Calculated properties

Sn6MgCa [P4/mmm], neutral Sn vacancy (next to 2 Ca, 2 Mg and 8 Sn), 32 atoms per supercell; hybrid DFT (HSE06); density of states within about 0.4 eV of the Fermi level 0.411 states/eV per atom
ReTl2Br6 [C2/m], Se dopant on a Br site (site 1 of 2), 1-in-24 replacement; DFT-LDA (remark: not the ground state; doubtful: it includes the strain energy of another functional's geometry); substitution energy 1.22 eV
Ga2Rh4FeAg [P4/mmm]; PET-OMat-S (machine-learned potential); volume 14.3 Å³/atom
TlK2Br3 (010) surface [Immm], t_film = 6.5 Å; DFT (r2SCAN); electron affinity 1.26 eV
GaAgV [P4/nmm]; DFT (r2SCAN); density of states within about 0.4 eV of the Fermi level 0.454 states/eV per atom
NbRu2Fe [P4/mmm], (110) surface, 8.8 Å film; DFT-LDA (remark: doubtful: it includes the strain energy of another functional's geometry); surface energy 2.58 J/m2
ZnCaBa (010) surface [C2/m], t_film = 4.4 Å; DFT (r2SCAN); mean distance to the nearest neighbour 2.981 Å; distance between the film's outermost nuclei 2.787 Å; shortest distance between two atoms 2.430 Å
Al4NiRhIr2 [P4mm], neutral Al vacancy (next to 6 Al, 4 Ir and 4 Ni), vs. pure elements, 32 atoms/cell; hybrid DFT (HSE06) (remark: doubtful: it includes the strain energy of another functional's geometry); defect formation energy 2.39 eV
NiCo5B2 [C2]; PBEsol+DMFT; largest lasting moment of a d shell in the paramagnet 0.631 μB; largest instantaneous moment of a d shell 1.552 μB; mass enhancement of the quasiparticles 1.884
Mn2CdBr6, neutral Mn vacancy in a sheet, 36 atoms per supercell; HSEsol; calculated widest gap near the Fermi level 2.996 eV; calculated gap between filled and empty levels 0.110 eV; net spin moment of the cell 33 μB; largest spin moment on one atom 4.631 μB
Al5Ga [P-6m2]; DFT-LDA (remark: doubtful: it includes the strain energy of another functional's geometry); energy of formation 0.03 eV/atom
Pd7ScP2 [I4/mmm]; DFT (r2SCAN); lattice constant a 3.971 Å; lattice constant c 19.50 Å